Simulation summary

palmierite-type Ba3Nb2O8 | HSE06 | theoretical smallest direct gap: 6.225 eV
As3Be4K (P4/mmm) | MACE-MPA-0+D3(BJ) (machine-learned potential) | shear modulus (Hill average): 35.72 GPa | Young's modulus (Hill average): 90.79 GPa | elastic constant C11: 139.0 GPa | elastic constant C12: 15.93 GPa | elastic constant C13: 41.90 GPa | elastic constant C33: 116.8 GPa
As3GaP2Sb4 (I-4m2) | AM05 | volume: 27.4 Å³ per atom
AgCu2PS4 (I-42m) | r2SCAN | volume: 18.4 Å³ per atom
CrB-type molybdenum monoboride, (010) in-plane biaxial strain of +1% | r2SCAN | longest distance from B to its first shell of neighbours: 1.859 Å | strain normal to the (010) plane: -0.767 %
HfTiAu2 (P4mm), -2.25% biaxial strain in the (001) plane | optB88-vdW | theoretical band gap: 0.00 eV
magnesium selenide (P42/mnm) | HISS | theoretical smallest direct gap: 4.061 eV [experimental value: MgSe (zinc blende, F-43m): band gap 4.05 eV (300 K)]
Ga3S3Sb (Cm) | PBEsol | volume: 24.8 Å³ per atom
Ba4SbCl5 (Immm) | PBEsol | volume: 36.5 Å³ per atom
CaO2Sr (R-3m) | LAK | theoretical band gap: 4.00 eV
Cd2InPt (P4/mmm) | mBEEF | volume: 18.9 Å³ per atom
Au5In (P-62m) | PBEsol | lowest optical phonon at the zone centre (negative if imaginary): 48.64 cm⁻¹